Computed values

We ran SevenNet-0+D3(BJ) (machine-learned potential) on MgCd2Zn2O5 (space group R3m) (+2% biaxial strain in the (10-10) plane, other dimensions held) and found that its ΔE vs. the undeformed cell is 8.726 meV/atom and its average in-plane stress (σxx + σyy)/2 (tensile > 0) is 4.859 GPa. We ran PBEsol on cubic HfAuIn (space group No. 216) (+2% biaxial strain in the (001) plane, other dimensions held) and found that its ΔE vs. the undeformed cell is 13.95 meV/atom and its average in-plane stress (σxx + σyy)/2 (tensile > 0) is 5.077 GPa. We ran r²SCAN on tetragonal Ga2AlBN4 (space group No. 111) (+0.75% shear strain between [100] and [001]) and found that its ΔE vs. the undeformed cell is 0.347 meV/atom and its τ_shear is 1.494 GPa. When trigonal Ca3S2Se (space group No. 164) (-2.4% biaxial strain in the (10-10) plane) is calculated with PET-MAD-S 1.6 (machine-learned potential), the ΔE vs. the undeformed cell is 10.32 meV/atom and the average in-plane stress (σxx + σyy)/2 (tensile > 0) is -2.948 GPa. We ran PET-OMat-S+D3(BJ) (machine-learned potential) on tetragonal Sr4Sb2O (space group No. 107) (+2.4% biaxial strain in the (001) plane) and found that its ΔE vs. the undeformed cell is 9.442 meV/atom and its average in-plane stress (σxx + σyy)/2 (tensile > 0) is 2.045 GPa. When cubic SrPdF6 (space group No. 225) (+2% biaxial strain in the (001) plane) is calculated with mBEEF, the ΔE vs. the undeformed cell is 5.549 meV/atom and the average in-plane stress (σxx + σyy)/2 (tensile > 0) is 2.383 GPa. When orthorhombic MgLa2 (space group No. 63) (-0.5% biaxial strain in the (001) plane) is calculated with SevenNet-l3i5 (machine-learned potential), the ΔE vs. the undeformed cell is 0.274 meV/atom and the average in-plane stress (σxx + σyy)/2 (tensile > 0) is -0.265 GPa. We ran r2SCAN+D4 on α-HgS (-4.5% biaxial strain in the (10-10) plane) and found that its ΔE vs. the undeformed cell is 15.91 meV/atom and its average in-plane stress (σxx + σyy)/2 (tensile > 0) is -2.466 GPa. We ran optB86b-vdW on TeSe2 (space group C2) (-0.8% uniaxial strain along [010]) (remark: doubtful: it relaxed to a cell whose proportions differ from the given one's by over 8%) and found that its ΔE vs. the undeformed cell is 0.173 meV/atom and its stress along the uniaxial loading direction (positive for tension) is -0.211 GPa. We ran r²SCAN on rhombohedral Pb4SnSe2Te3 (space group No. 160) (-1.5% biaxial strain in the (0001) plane) and found that its ΔE vs. the undeformed cell is 3.372 meV/atom and its average in-plane stress (σxx + σyy)/2 (tensile > 0) is -1.115 GPa. When orthorhombic In2AlBAs4 (space group No. 38) (+2.25% biaxial strain in the (001) plane) is calculated with LDA, the ΔE vs. the undeformed cell is 6.788 meV/atom and the average in-plane stress (σxx + σyy)/2 (tensile > 0) is 2.146 GPa. When tetragonal Ca4ZnO5 (space group No. 79) (+1.8% shear strain between [001] and [110]) is calculated with r²SCAN, the ΔE vs. the undeformed cell is 0.970 meV/atom and the τ_shear is 1.327 GPa. We ran LDA on orthorhombic MgZnO2 (space group No. 59) (+0.75% biaxial strain in the (100) plane) and found that its ΔE vs. the undeformed cell is 1.260 meV/atom and its average in-plane stress (σxx + σyy)/2 (tensile > 0) is 2.931 GPa. When trigonal Ge3Si (space group No. 156) (-1% biaxial strain in the (0001) plane) is calculated with AM05, the ΔE vs. the undeformed cell is 2.522 meV/atom and the average in-plane stress (σxx + σyy)/2 (tensile > 0) is -1.851 GPa. When brookite (TiO2) (+6.75% shear strain between [100] and [001]) is calculated with PBEsol, the ΔE vs. the undeformed cell is 15.72 meV/atom and the τ_shear is 6.978 GPa. We ran r2SCAN+D4 on wurtzite-kesterite Cu2ZnSiS4 (-1.5% biaxial strain in the (001) plane) and found that its ΔE vs. the undeformed cell is 4.094 meV/atom and its average in-plane stress (σxx + σyy)/2 (tensile > 0) is -2.472 GPa.